r²SCAN gives Y₃Ni₂Si₂ in Immm a ΔEf of -0.74 eV/atom. r²SCAN gives a (001)-oriented Ti₂Fe surface in I4/mmm (9.4 Å film) (remark: doubtful) a D(E) averaged from about 0.2 eV below to about 0.2 eV above EF of 0.807 states/eV per atom and a largest atomic spin magnetic moment of 1.503 μ_B. r2SCAN+rVV10+SOC gives the (110) surface of HfZn2Ga2 in Cmcm (7.6 Å film) (remark: doubtful: it includes the strain energy of another functional's geometry) a surface energy per unit area of 1.77 J/m2. WC gives neutral Pb on the Ru site in PbRu₂O₆ in P3̄1m (27-atom cell) (remark: doubtful: a missing or small moment may come from starting with too little spin, or none) a net magnetic moment of the simulation cell (spin only) of 0.009 μ_B and a largest atomic spin magnetic moment of 0.002 μ_B. PBEsol predicts that Ta₃Mo₄ in R3̄m has a B0 of 252 GPa. r²SCAN predicts that the (10-10) surface of V2ZnN in P63/mmc (5.0 Å film) has a surface energy per unit area of 2.34 J/m2. vdW-DF-cx predicts that a (101̄0)-oriented Mg₃La₃Ir₂Au surface in P6̄2m (19.6 Å film) (remark: doubtful: it includes the strain energy of another functional's geometry) has a surface energy per unit area of 1.35 J/m2. HSE06 predicts that a (112̄0)-oriented NaBeP surface in P6̄m2 (3.7 Å film) has a mean distance to the closest neighbouring atom of 2.237 Å, a z_max − z_min of the slab's atomic positions of 3.083 Å and a shortest interatomic contact of 1.975 Å. r2SCAN+SOC gives a (112̄0)-oriented Ta₂WN₃ surface in P6̄m2 (7.3 Å film) a D(E) averaged from about 0.2 eV below to about 0.2 eV above EF of 0.416 states/eV per atom. r²SCAN predicts that Y₄Sb₃Bi in I4/mmm has a ΔEf of -1.34 eV/atom. PBEsol predicts that a (112̄0)-oriented IrPt₂Sn₄ surface in R3̄m (10.6 Å film) has a calculated band-gap energy of 0.00 eV. SevenNet-0 (machine-learned potential) predicts that a (010)-oriented La₂YScO₆ surface in P2₁/c (11.8 Å film) has a surface energy per unit area of 0.91 J/m2. r²SCAN predicts that a (100)-oriented TlHgCl₃ surface in Pnma (9.1 Å film) has an ionization potential of 6.98 eV. r2SCAN+D3(BJ) predicts that In₅Ga₃Te₂Se₄S₂ in Pm has an average volume per atom of 28.4 Å³ per atom. HSEsol predicts that the (100) surface of ScPt2Zn in I-4m2 (7.6 Å film) has a work function φ of 4.26 eV. PBEsol predicts that a (311)-oriented L12 Ni₃Ge surface (5.3 Å film) has a D(E) averaged from about 0.2 eV below to about 0.2 eV above EF of 1.038 states/eV per atom.